Formula	Space group	Method	ωp [eV]	Root mean square (RMS) electron velocity on the Fermi surface [×10⁵ m/s]	Product of resistivity and mean free path [×10⁻¹⁶ Ω m²]	Minimum unscreened plasma frequency [eV]	Largest principal plasma frequency [eV]	ρλ product along the best axis [×10⁻¹⁶ Ω m²]
Zr-Sn compound Zr5Sn	P-62m, #189	r2SCAN meta-GGA	2.56	2.29	18.8	2.14	3.24	12.1